Relaxed structures from a DFT study of the etch step (*Ge)GeH2Cl + H(g) → *Ge• + GeH3Cl(g) (H• breaking the last Ge-Ge back bond) on Ge(111), with one H on each top Ge atom

They can include metastable forms and reference structures, such as a clean host or a free molecule. Learned potentials proposed many of the starting structures, and made any amorphous part.

A slab (ClGe55H19), relaxed in r2SCAN+rVV10 with the first 27 atoms held:
75
Lattice="11.9997 0 0 -5.9999 10.3921 0 0 0 25" pbc="T T F"
H 0 0 6
H 4 0 6
H 8 0 6
H -2 3.464 6
H 2 3.464 6
H 6 3.464 6
H -4 6.928 6
H 0 6.928 6
H 4 6.928 6
Ge 0 0 7.541
Ge 4 0 7.541
Ge 8 0 7.541
Ge -2 3.464 7.541
Ge 2 3.464 7.541
Ge 6 3.464 7.541
Ge -4 6.928 7.541
Ge 0 6.928 7.541
Ge 4 6.928 7.541
Ge 0 2.309 8.358
Ge 4 2.309 8.358
Ge 8 2.309 8.358
Ge -2 5.773 8.358
Ge 2 5.773 8.358
Ge 6 5.773 8.358
Ge -4 9.237 8.358
Ge 0 9.237 8.358
Ge 4 9.237 8.358
Ge 0.001 2.31 10.795
Ge 4.002 2.309 10.794
Ge 8.002 2.308 10.795
Ge -1.997 5.77 10.795
Ge 2.001 5.771 10.797
Ge 6.001 5.769 10.795
Ge -3.995 9.238 10.788
Ge 0.003 9.236 10.794
Ge 3.999 9.237 10.795
Ge 2.003 1.152 11.604
Ge 6.003 1.153 11.612
Ge 10.003 1.153 11.613
Ge 0.004 4.616 11.62
Ge 4.002 4.616 11.618
Ge 8.004 4.616 11.613
Ge -1.997 8.08 11.604
Ge 2.002 8.079 11.617
Ge 6.006 8.082 11.595
Ge 2.006 1.153 14.039
Ge -1.993 8.081 14.04
Ge 6.013 8.084 14.03
Ge 6.003 1.15 14.053
Ge 10.004 1.152 14.054
Ge 0.006 4.616 14.063
Ge 4 4.605 14.063
Ge 8.005 4.614 14.054
Ge 1.994 8.081 14.062
Ge 2 3.45 14.847
Ge -1.993 3.46 14.84
Ge 6.009 3.458 14.841
Ge -3.991 6.926 14.825
Ge -0.005 6.925 14.847
Ge 4.012 6.928 14.82
Ge -5.99 10.389 14.826
Ge -1.998 10.386 14.829
Ge 2.006 10.391 14.84
H 8.005 0.002 16.382
H 2.005 3.409 16.383
H 6.013 3.452 16.383
H 10.003 3.456 16.381
H -3.992 6.937 16.367
H -0.034 6.944 16.384
H -5.981 10.378 16.368
H -2.001 10.383 16.37
Ge 4.154 7.012 17.235
H 5.366 6.276 17.803
H 4.095 8.432 17.798
Cl 2.418 5.99 18.06

A slab (ClGe55H19), relaxed in r2SCAN+rVV10 with the first 27 atoms held:
75
Lattice="11.9997 0 0 -5.9999 10.3921 0 0 0 25" pbc="T T F"
H 0 0 6
H 4 0 6
H 8 0 6
H -2 3.464 6
H 2 3.464 6
H 6 3.464 6
H -4 6.928 6
H 0 6.928 6
H 4 6.928 6
Ge 0 0 7.541
Ge 4 0 7.541
Ge 8 0 7.541
Ge -2 3.464 7.541
Ge 2 3.464 7.541
Ge 6 3.464 7.541
Ge -4 6.928 7.541
Ge 0 6.928 7.541
Ge 4 6.928 7.541
Ge 0 2.309 8.358
Ge 4 2.309 8.358
Ge 8 2.309 8.358
Ge -2 5.773 8.358
Ge 2 5.773 8.358
Ge 6 5.773 8.358
Ge -4 9.237 8.358
Ge 0 9.237 8.358
Ge 4 9.237 8.358
Ge 0 2.308 10.794
Ge 4.002 2.305 10.787
Ge 8.004 2.308 10.795
Ge -1.998 5.772 10.795
Ge 2 5.775 10.795
Ge 6.006 5.773 10.795
Ge -3.995 9.236 10.793
Ge 0.004 9.235 10.795
Ge 4.003 9.237 10.797
Ge 2.004 1.153 11.603
Ge 6.003 1.153 11.603
Ge 10.004 1.152 11.621
Ge 0.004 4.617 11.611
Ge 4.004 4.614 11.593
Ge 8.005 4.616 11.616
Ge -1.994 8.08 11.613
Ge 2.005 8.083 11.62
Ge 6.006 8.083 11.613
Ge 2.005 1.147 14.037
Ge 6.005 1.15 14.038
Ge 4.005 4.605 14.028
Ge 10.007 1.149 14.064
Ge 0.005 4.615 14.051
Ge 8.007 4.616 14.057
Ge -1.993 8.082 14.053
Ge 2 8.088 14.067
Ge 6.015 8.088 14.056
Ge 0.014 0.003 14.846
Ge 4.007 0.001 14.828
Ge 8 0.007 14.846
Ge -1.991 3.46 14.84
Ge 2.007 3.454 14.822
Ge 6.005 3.456 14.826
Ge -3.989 6.924 14.843
Ge 0.005 6.921 14.84
Ge 4.012 6.916 14.815
H 0.056 0.02 16.382
H 4.008 0.006 16.37
H 7.966 0.025 16.382
H -1.981 3.466 16.381
H 2.02 3.451 16.364
H 5.989 3.45 16.369
H -3.985 6.929 16.385
H -0.001 6.916 16.382
Ge 4.097 6.754 17.229
H 5.42 6.193 17.748
H 2.923 5.988 17.835
Cl 3.977 8.763 18.056

A slab (ClGe55H19), relaxed in r2SCAN+rVV10 with the first 27 atoms held:
75
Lattice="11.9997 0 0 -5.9999 10.3921 0 0 0 25" pbc="T T F"
H 0 0 6
H 4 0 6
H 8 0 6
H -2 3.464 6
H 2 3.464 6
H 6 3.464 6
H -4 6.928 6
H 0 6.928 6
H 4 6.928 6
Ge 0 0 7.541
Ge 4 0 7.541
Ge 8 0 7.541
Ge -2 3.464 7.541
Ge 2 3.464 7.541
Ge 6 3.464 7.541
Ge -4 6.928 7.541
Ge 0 6.928 7.541
Ge 4 6.928 7.541
Ge 0 2.309 8.358
Ge 4 2.309 8.358
Ge 8 2.309 8.358
Ge -2 5.773 8.358
Ge 2 5.773 8.358
Ge 6 5.773 8.358
Ge -4 9.237 8.358
Ge 0 9.237 8.358
Ge 4 9.237 8.358
Ge 0.001 2.308 10.794
Ge 4.003 2.306 10.793
Ge 8.001 2.307 10.794
Ge -1.998 5.772 10.793
Ge 2.001 5.774 10.797
Ge 6.003 5.771 10.793
Ge -3.995 9.24 10.79
Ge 0.005 9.233 10.797
Ge 3.997 9.235 10.796
Ge 2.003 1.155 11.613
Ge 6.004 1.15 11.612
Ge 10.002 1.152 11.611
Ge 0.003 4.615 11.61
Ge 4.003 4.615 11.606
Ge 8.004 4.616 11.61
Ge -1.998 8.081 11.607
Ge 2.004 8.078 11.633
Ge 6.006 8.084 11.596
Ge 0.001 4.617 14.049
Ge 4.005 4.61 14.046
Ge 8.005 4.614 14.049
Ge -1.997 8.081 14.044
Ge 6.008 8.085 14.03
Ge 6.005 1.148 14.052
Ge 2.005 1.154 14.053
Ge 10.001 1.15 14.05
Ge 1.992 8.081 14.086
Ge -1.994 3.458 14.833
Ge 2.002 3.465 14.836
Ge 6.008 3.457 14.832
Ge -3.997 6.925 14.824
Ge -0.013 6.917 14.848
Ge 4.015 6.923 14.829
Ge -5.996 10.39 14.831
Ge -1.995 10.387 14.834
Ge 8.006 0.003 14.853
H 8.011 0.023 16.392
H -1.993 3.458 16.375
H 2.009 3.47 16.378
H 6.011 3.457 16.374
H -0.056 6.901 16.383
H 7.992 6.927 16.368
H -5.995 10.382 16.373
H -1.993 10.382 16.375
Ge 4.215 6.923 17.252
H 4.502 5.543 17.842
H 5.244 7.933 17.76
Cl 2.325 7.547 18.129

A slab (ClGe55H19), relaxed in r2SCAN+rVV10 with the first 27 atoms held:
75
Lattice="11.9997 0 0 -5.9999 10.3921 0 0 0 27.5" pbc="T T F"
H 0 0 6
H 4 0 6
H 8 0 6
H -2 3.464 6
H 2 3.464 6
H 6 3.464 6
H -4 6.928 6
H 0 6.928 6
H 4 6.928 6
Ge 0 0 7.541
Ge 4 0 7.541
Ge 8 0 7.541
Ge -2 3.464 7.541
Ge 2 3.464 7.541
Ge 6 3.464 7.541
Ge -4 6.928 7.541
Ge 0 6.928 7.541
Ge 4 6.928 7.541
Ge 0 2.309 8.358
Ge 4 2.309 8.358
Ge 8 2.309 8.358
Ge -2 5.773 8.358
Ge 2 5.773 8.358
Ge 6 5.773 8.358
Ge -4 9.237 8.358
Ge 0 9.237 8.358
Ge 4 9.237 8.358
Ge 0.001 2.31 10.795
Ge 4.002 2.308 10.794
Ge 8.002 2.308 10.795
Ge -1.997 5.77 10.795
Ge 2.001 5.771 10.797
Ge 6.001 5.769 10.795
Ge -3.995 9.238 10.788
Ge 0.003 9.237 10.794
Ge 3.999 9.237 10.795
Ge 2.003 1.152 11.604
Ge 6.004 1.153 11.612
Ge 10.003 1.153 11.613
Ge 0.004 4.617 11.62
Ge 4.002 4.616 11.618
Ge 8.004 4.616 11.613
Ge -1.997 8.081 11.604
Ge 2.002 8.079 11.617
Ge 6.006 8.082 11.594
Ge 2.006 1.153 14.039
Ge -1.993 8.081 14.039
Ge 6.014 8.085 14.029
Ge 6.003 1.15 14.053
Ge 10.004 1.152 14.054
Ge 0.007 4.617 14.064
Ge 4.001 4.606 14.063
Ge 8.006 4.614 14.054
Ge 1.995 8.081 14.063
Ge 8.006 -0.001 14.841
Ge -1.993 3.46 14.84
Ge 2.001 3.45 14.847
Ge 6.009 3.458 14.841
Ge -3.99 6.927 14.824
Ge -0.005 6.925 14.847
Ge 4.013 6.928 14.819
Ge -5.99 10.39 14.826
Ge -1.998 10.386 14.828
H 8.006 0.003 16.382
H 2.006 3.409 16.383
H 6.014 3.452 16.383
H 10.003 3.456 16.381
H -3.991 6.937 16.366
H -0.037 6.945 16.383
H -5.98 10.378 16.368
H -2 10.382 16.37
Ge 4.154 7.007 17.235
H 5.36 6.259 17.803
H 4.105 8.425 17.802
Cl 2.409 5.997 18.053

A slab (ClGe55H20, net moment 1 μB), relaxed in r2SCAN+rVV10 with the first 27 atoms held:
76
Lattice="11.9997 0 0 -5.9999 10.3921 0 0 0 27.5" pbc="T T F"
H 0 0 6
H 4 0 6
H 8 0 6
H -2 3.464 6
H 2 3.464 6
H 6 3.464 6
H -4 6.928 6
H 0 6.928 6
H 4 6.928 6
Ge 0 0 7.541
Ge 4 0 7.541
Ge 8 0 7.541
Ge -2 3.464 7.541
Ge 2 3.464 7.541
Ge 6 3.464 7.541
Ge -4 6.928 7.541
Ge 0 6.928 7.541
Ge 4 6.928 7.541
Ge 0 2.309 8.358
Ge 4 2.309 8.358
Ge 8 2.309 8.358
Ge -2 5.773 8.358
Ge 2 5.773 8.358
Ge 6 5.773 8.358
Ge -4 9.237 8.358
Ge 0 9.237 8.358
Ge 4 9.237 8.358
Ge 0.002 2.31 10.795
Ge 4.003 2.309 10.794
Ge 8.002 2.308 10.795
Ge -1.996 5.77 10.795
Ge 2.001 5.772 10.797
Ge 6.001 5.769 10.795
Ge -3.995 9.238 10.787
Ge 0.003 9.237 10.794
Ge 3.999 9.237 10.795
Ge 2.003 1.152 11.603
Ge 6.004 1.153 11.613
Ge 10.004 1.153 11.613
Ge 0.004 4.617 11.621
Ge 4.002 4.616 11.619
Ge 8.004 4.616 11.613
Ge -1.997 8.081 11.603
Ge 2.002 8.08 11.617
Ge 6.006 8.082 11.594
Ge 2.007 1.154 14.038
Ge -1.992 8.081 14.038
Ge 6.015 8.085 14.028
Ge 6.003 1.15 14.053
Ge 10.004 1.153 14.054
Ge 0.007 4.617 14.065
Ge 4.001 4.606 14.065
Ge 8.006 4.614 14.053
Ge 1.995 8.081 14.063
Ge 8.006 0 14.841
Ge 2.002 3.449 14.848
Ge -1.993 3.46 14.84
Ge 6.01 3.458 14.841
Ge -3.989 6.927 14.824
Ge -0.006 6.926 14.847
Ge 4.015 6.93 14.818
Ge -5.989 10.39 14.824
Ge -1.998 10.386 14.829
H 8.006 0.003 16.383
H 2.006 3.403 16.384
H 6.016 3.452 16.383
H 10.003 3.455 16.382
H -3.99 6.938 16.366
H -0.039 6.949 16.383
H -5.978 10.378 16.366
H -2.001 10.382 16.37
Ge 4.148 7.015 17.235
H 5.346 6.268 17.819
H 4.091 8.435 17.8
Cl 2.393 6.003 18.036
H 3.95 7.402 20.263
